2H-MoTe₂:Re (P63/mmc, [Re] = 2.6×10²⁰ cm⁻³, 2% of Mo sites), bulk layered crystal, periodic array of neutral dopants, at the undoped r2SCAN+rVV10 lattice, a competing form, site symmetry -6m2; r2SCAN+rVV10 (remark: not checked against measurements); relative energy with respect to the preferred configuration with site symmetry mm2 0.08 eV; average Re nearest-neighbor distance 2.693 Å; off-centre displacement of rhenium 0.00 Å; net magnetic moment per dopant 0.60 μ_B